With HSE06@PBE, we obtain for a (110)-oriented zinc-blende boron phosphide surface (20.9 Å film) a conduction band minimum below the vacuum level of 4.72 eV.
Calculations on the (001) surface of TiO2 (Pnma) (13.6 Å film) with WC yield a conduction band minimum below the vacuum level of 3.89 eV. When TiO2 (phase not stated) is measured, the electron affinity is 4.1 eV (from conduction band minimum versus vacuum).
Calculations on a nanosheet of Ga2SeS (R3m) (1 layer) with LDA (remark: doubtful) yield a conduction band minimum below the vacuum level of 4.09 eV.
Calculations on the (11-20) surface of MgHgZnTe3 (P3m1) (4.5 Å film) with PBEsol yield a conduction band minimum below the vacuum level of 3.44 eV.
With LDA, we obtain for a (11-20)-oriented Al2InSb3 surface (P3m1) (4.5 Å film) a conduction band minimum below the vacuum level of 3.74 eV.
With PBE, we obtain for a (100)-oriented Ruddlesden–Popper TiLaLiO4 surface (5.6 Å film) a conduction band minimum below the vacuum level of 2.69 eV.
With HSE06@PBE, we obtain for a (110)-oriented sodium telluride surface (Fm-3m) (10.2 Å film) a conduction band minimum below the vacuum level of 2.34 eV.
With LDA+U, we obtain for a (11-20)-oriented 3R-copper indium oxide surface (10.1 Å film) a conduction band minimum below the vacuum level of 4.85 eV.
With r2SCAN+D3(BJ), we obtain for a nanosheet of BiSbSeTe2 (Pm) (2 layers) (remark: doubtful) a conduction band minimum below the vacuum level of 4.96 eV.
With PBE, we obtain for the (110) surface of 3C-SiC (F-43m) (9.3 Å film, hydrogen-capped) a conduction band minimum below the vacuum level of 3.05 eV.
With PBEsol, we obtain for a (110)-oriented potassium fluoride surface (Fm-3m) (5.6 Å film) a conduction band minimum below the vacuum level of 0.98 eV.
Calculations on a nanosheet of Sb4Se5S with r2SCAN yield a conduction band minimum below the vacuum level of 4.60 eV.